With r2SCAN+rVV10, we obtain for P6₃/mmc RhTe(101̄1) grown on Cmcm La₃TaO₇(110) (remark: this method failed a lab check: work of separation) an interfacial work of separation of 0.56 J m-2.
Calculations on Sr₂P (R3̄m) with r2SCAN+rVV10 yield an electric field gradient (EFG) Vzz at strontium nuclei of 2.67 ×10²¹ V/m², a modulus of the strontium nuclear quadrupole coupling e²Qq/h of 19.7 MHz, a maximum strontium nuclear quadrupole resonance (NQR) frequency of 3.28 MHz and an electric field gradient (EFG) Vzz at phosphorus nuclei of 2.77 ×10²¹ V/m².
With r2SCAN with spin–orbit coupling, we obtain for FePd₅Au₄ (P4/mmm) a local orbital moment on Fe for spin quantisation along the c axis of 0.059 μB and a Fe orbital moment for magnetization along the a axis of 0.052 μB.
Calculations on p-type carriers in Ba₃Te₄O₁₁ (P1̄) with HSE06 with spin–orbit coupling (remark: The holes are so heavy that they may hop rather than move in bands, which the calculation assumes) yield a maximum PF/τ at 300 K of 4.2 ×10¹⁰ W/(m K² s), a maximum PF/τ at 600 K of 4.5 ×10¹⁰ W/(m K² s) and a maximum PF/τ at 900 K of 4.0 ×10¹⁰ W/(m K² s).
With r2SCAN, we obtain for TaAu3 (Pmmn) an electric field gradient (EFG) Vzz at tantalum nuclei of -4.82 ×10²¹ V/m², a Ta-site field-gradient asymmetry parameter of 0.12, a modulus of the tantalum nuclear quadrupole coupling e²Qq/h of 369 MHz and a maximum tantalum nuclear quadrupole resonance (NQR) frequency of 79.0 MHz.
With r2SCAN, we obtain for a neutral vacancy on the aluminum sublattice (V_Al) in delafossite CuAlO₂ (R3̄m) (Al-rich limit) (remark: ends as Cu on Al's site, 4.3 Å from a vacancy of Cu) a ΔEf of 7.7 eV.
With r2SCAN, we obtain for Fe₄Co (C2/m) a K0 of 187 GPa.
Calculations on CaIrF₆ (C2/m) with r2SCAN+rVV10 yield a modulus of the iridium nuclear quadrupole coupling e²Qq/h of 796 MHz and a maximum iridium nuclear quadrupole resonance (NQR) frequency of 404 MHz.